V4AlC2P (space group P-6m2); DFT (PBEsol); second-order elastic constant C33 360.1 GPa; second-order elastic constant C44 186.0 GPa; ν (Hill average) 0.206; polycrystalline longitudinal elastic wave velocity v_l 8.769 km s⁻¹; shear sound speed (polycrystalline) 5.337 km s⁻¹; Debye characteristic temperature from elastic data 783.4 K